Calculated properties

PW6B95-D3(BJ)//ωB97X-D3(BJ) run on gas-phase ligand exchange via proton transfer Ti(CH3)Cl3 + CH3CH(CH3)OH → Ti(CH3CH(CH3)O)(CH3)Cl2 + HCl (remark: the same calculation in ωB97M-V missed its lab check on transition metals' reaction enthalpies) finished: reaction enthalpy at 298 K = -11.3 kJ/mol
ωB97M-V//ωB97X-D3(BJ) run on protonolysis reaction SiHCl2CH3(g) + HCl(g) → SiHCl3(g) + CH4(g) finished: reaction enthalpy at 298 K = -80.0 kJ/mol, Gibbs energy of reaction at 100 °C and 1 bar = -74.3 kJ/mol, Gibbs energy of reaction at 200 °C and 1 bar = -72.5 kJ/mol, Gibbs energy of reaction at 300 °C and 1 bar = -70.6 kJ/mol, Gibbs energy of reaction at 400 °C and 1 bar = -68.4 kJ/mol
PW6B95-D3(BJ)//ωB97X-D3(BJ) run on protonolysis reaction Ta(CH3)3Cl2(g) + CH3OH(g) → Ta(CH3O)(CH3)2Cl2(g) + CH4(g) (remark: the same calculation in ωB97M-V missed its lab check on transition metals' reaction enthalpies) finished: reaction enthalpy at 298 K = -179.7 kJ/mol
ωB97M-V//ωB97X-D3(BJ) run on protonolysis reaction GeH4(g) + (CH3)3CNH2(g) → GeH3NHC(CH3)3(g) + H2(g) finished: reaction enthalpy at 298 K = 13.9 kJ/mol, Gibbs energy of reaction at 100 °C and 1 bar = 22.6 kJ/mol, Gibbs energy of reaction at 200 °C and 1 bar = 24.7 kJ/mol, Gibbs energy of reaction at 300 °C and 1 bar = 26.5 kJ/mol, Gibbs energy of reaction at 400 °C and 1 bar = 28.0 kJ/mol
PW6B95-D3(BJ)//ωB97X-D3(BJ) run on protonolysis reaction HfH3(CH3O)(g) + H2(g) → HfH4(g) + CH3OH(g) (remark: the same calculation in ωB97M-V missed its lab check on transition metals' reaction enthalpies) finished: reaction enthalpy at 298 K = 218.2 kJ/mol
PW6B95-D3(BJ)//ωB97X-D3(BJ) run on protonolysis reaction SiCl2(OH)2(g) + H2O(g) → SiCl(OH)3(g) + HCl(g) finished: reaction enthalpy at 298 K = -18.8 kJ/mol
ωB97M-V//ωB97X-D3(BJ) run on protonolysis reaction PtClF(CO)2(g) + HF(g) → PtF2(CO)2(g) + HCl(g) (remark: this method missed its lab check on transition metals' reaction enthalpies) finished: reaction enthalpy at 298 K = 63.3 kJ/mol, Gibbs energy of reaction at 100 °C and 1 bar = 64.4 kJ/mol, Gibbs energy of reaction at 200 °C and 1 bar = 64.5 kJ/mol, Gibbs energy of reaction at 300 °C and 1 bar = 64.7 kJ/mol, Gibbs energy of reaction at 400 °C and 1 bar = 64.8 kJ/mol
PW6B95-D3(BJ)//ωB97X-D3(BJ) run on protonolysis reaction BBr3(g) + CH3SH(g) → BBr2SCH3(g) + HBr(g) finished: reaction enthalpy at 298 K = -21.5 kJ/mol
PBE0-D3(BJ)//ωB97X-D3(BJ) run on protonolysis reaction Al(C2H5)(NH2)2(g) + NH3(g) → Al(NH2)3(g) + C2H6(g) finished: reaction enthalpy at 298 K = -87.4 kJ/mol
PW6B95-D3(BJ)//ωB97X-D3(BJ) run on the gas-phase protolysis Co(CH2CHCH2)(CO)3 + HI → CoI(CO)3 + CH3CHCH2 (remark: the same calculation in ωB97M-V missed its lab check on transition metals' reaction enthalpies) finished: reaction enthalpy at 298 K = -104.7 kJ/mol
r²SCAN-D4//ωB97X-D3(BJ) run on gas-phase ligand exchange MoOCl4 + Al(N(CH3)2)3 → MoO(N(CH3)2)Cl3 + Al(N(CH3)2)2Cl (remark: not checked against measurements) finished: reaction enthalpy at 298 K = -119.1 kJ/mol
ωB97M-V//ωB97X-D3(BJ) run on gas-phase protolysis Ru(acac)2(CO)2 + N2H4 → Ru(NH2NH)(acac)(CO)2 + Hacac, Hacac: acetylacetone (enol), acac: acetylacetonate (remark: this method missed its lab check on transition metals' reaction enthalpies) finished: reaction enthalpy at 298 K = 70.7 kJ/mol, Gibbs energy of reaction at 100 °C and 1 bar = 60.4 kJ/mol, Gibbs energy of reaction at 200 °C and 1 bar = 57.0 kJ/mol, Gibbs energy of reaction at 300 °C and 1 bar = 53.5 kJ/mol, Gibbs energy of reaction at 400 °C and 1 bar = 49.9 kJ/mol
PBE0-D3(BJ)//ωB97X-D3(BJ) run on the gas-phase ligand exchange AlH(CH3)2 + GeH4 → AlH2(CH3) + GeH3CH3 (remark: not checked against measurements) finished: reaction enthalpy at 298 K = 17.1 kJ/mol
PW6B95-D3(BJ)//ωB97X-D3(BJ) run on metathesis reaction SiHCl(CH3)2 + Al(CH3)3 → SiH(CH3)3 + Al(CH3)2Cl in the gas phase (remark: not checked against measurements) finished: reaction enthalpy at 298 K = -66.2 kJ/mol
ωB97M-V//ωB97X-D3(BJ) run on gas-phase silyl group transfer between SiH3N(CH3)2 and Si2Cl6 producing SiH3SiCl3 and SiCl3N(CH3)2 (remark: not checked against measurements) finished: reaction enthalpy at 298 K = -37.2 kJ/mol, Gibbs energy of reaction at 100 °C and 1 bar = -43.0 kJ/mol, Gibbs energy of reaction at 200 °C and 1 bar = -45.0 kJ/mol, Gibbs energy of reaction at 300 °C and 1 bar = -47.1 kJ/mol, Gibbs energy of reaction at 400 °C and 1 bar = -49.3 kJ/mol
PBE0-D3(BJ)//ωB97X-D3(BJ) run on gas-phase protolysis SiH(N(CH3)2)3 + CH3OH → SiH(N(CH3)2)2(OCH3) + HN(CH3)2 finished: reaction enthalpy at 298 K = -43.3 kJ/mol
PW6B95-D3(BJ)//ωB97X-D3(BJ) run on the gas-phase reaction HfCl4 + B(OH)(OSiH3)2 → Hf(OB(OSiH3)2)Cl3 + HCl, second reactant: a molecular model of boron's hydroxyl; surface modeled: silica (remark: not checked against measurements; the new group bends back onto the metal, which a surface may not allow) finished: reaction enthalpy at 298 K = -0.4 kJ/mol
PBE0-D3(BJ)//ωB97X-D3(BJ) run on vapor-phase oxidative addition (OA) step CoH(PF3)3 + SiH4 → CoH2(SiH3)(PF3)3 (remark: the same calculation in ωB97M-V missed its lab check on transition metals' reaction enthalpies) finished: reaction enthalpy at 298 K = -121.7 kJ/mol
PW6B95-D3(BJ)//ωB97X-D3(BJ) run on gas-phase ligand exchange Ti(CH3)2Cp2 + SiH3N(CH3)2 → Ti(N(CH3)2)(CH3)Cp2 + SiH3CH3 (remark: not checked against measurements) finished: reaction enthalpy at 298 K = -33.8 kJ/mol
r²SCAN-D4//ωB97X-D3(BJ) run on protonolysis reaction MoO(CH3O)2Cl2(g) + CH3OH(g) → MoO(CH3O)3Cl(g) + HCl(g) (remark: the same calculation in ωB97M-V missed its lab check on transition metals' reaction enthalpies) finished: reaction enthalpy at 298 K = 14.1 kJ/mol
r²SCAN-D4//ωB97X-D3(BJ) run on the gas-phase protolysis NiCl2 + CH3CH(CH3)OH → Ni(CH3CH(CH3)O)Cl + HCl (remark: the same calculation in ωB97M-V missed its lab check on transition metals' reaction enthalpies) finished: reaction enthalpy at 298 K = 41.8 kJ/mol
PW6B95-D3(BJ)//ωB97X-D3(BJ) run on SiCl(CH2)(CH3)2 + CHF3 abstraction channel of the gas-phase SiCl(CH3)3 + CF3 reaction finished: reaction enthalpy at 298 K = -12.0 kJ/mol
PW6B95-D3(BJ)//ωB97X-D3(BJ) run on gas-phase ligand exchange Cu(iPr-amd) + BCl3 → CuCl + BCl2N(C(CH3)(NCH(CH3)2))(CH(CH3)2), iPr-amd: N,N'-diisopropylacetamidinate (remark: not checked against measurements) finished: reaction enthalpy at 298 K = -129.3 kJ/mol
r²SCAN-D4//ωB97X-D3(BJ) run on gas-phase ligand exchange Co(Me-amd)2 + BH3 → CoH(Me-amd) + BH2N(C(CH3)(NCH3))(CH3), Me-amd: N,N'-dimethylacetamidinate (remark: not checked against measurements) finished: reaction enthalpy at 298 K = -5.2 kJ/mol
PBE0-D3(BJ)//ωB97X-D3(BJ) run on vapor-phase reaction CpRu(CO)2Et + BCl3 ⟶ CpRu(CO)2Cl + BCl2CH2CH3 (remark: not checked against measurements) finished: reaction enthalpy at 298 K = -33.7 kJ/mol
CCSD(T)//ωB97X-D3(BJ) run on metathesis reaction RuHCl3 + AlH3 → RuH2Cl2 + AlH2Cl in the gas phase (remark: not checked against measurements; a ground state's spin is unsure) finished: reaction enthalpy at 298 K = -161.8 kJ/mol
ωB97M-V//ωB97X-D3(BJ) run on gas-phase silyl group transfer between RuCl4 and Si2Cl6 producing Ru(SiCl3)Cl3 and SiCl4 (remark: not checked against measurements; a ground state's spin is unsure) finished: reaction enthalpy at 298 K = -143.7 kJ/mol, Gibbs energy of reaction at 100 °C and 1 bar = -140.2 kJ/mol, Gibbs energy of reaction at 200 °C and 1 bar = -139.9 kJ/mol, Gibbs energy of reaction at 300 °C and 1 bar = -139.8 kJ/mol, Gibbs energy of reaction at 400 °C and 1 bar = -139.7 kJ/mol
r²SCAN-D4//ωB97X-D3(BJ) run on gas-phase reaction Mo(CO)5 + Si(OH)(CH3)(OSiH3)2 → MoH(OSi(CH3)(OSiH3)2)(CO)5, second reactant: a molecular model of a silanol beside a methyl; surface modeled: a low-k organosilicate (remark: not checked against measurements; the path may end in a higher isomer of the product) finished: reaction enthalpy at 298 K = -12.0 kJ/mol
PBE0-D3(BJ)//ωB97X-D3(BJ) run on gas-phase ligand exchange Cu(P(CH3)3)(acac) + Al(CH3)3 → Cu(P(CH3)3)(CH3) + Al(acac)(CH3)2, acac: acetylacetonate (remark: not checked against measurements) finished: reaction enthalpy at 298 K = -112.1 kJ/mol
r²SCAN-D4//ωB97X-D3(BJ) run on gas-phase insertion Mo((CH3)3CN)2Cl2 + SiF2 → Mo((CH3)3CN)2(SiClF2)Cl (remark: the same calculation in ωB97M-V missed its lab check on transition metals' reaction enthalpies) finished: reaction enthalpy at 298 K = -161.8 kJ/mol
CCSD(T)//ωB97X-D3(BJ) run on the gas-phase protolysis Hf(CH3O)I3 + CH3OH → Hf(CH3O)2I2 + HI (remark: the same calculation in ωB97M-V missed its lab check on transition metals' reaction enthalpies) finished: reaction enthalpy at 298 K = -7.7 kJ/mol
CCSD(T)//ωB97X-D3(BJ) run on protonolysis reaction In(CH3O)F2(g) + CH3OH(g) → In(CH3O)2F(g) + HF(g) finished: reaction enthalpy at 298 K = 19.9 kJ/mol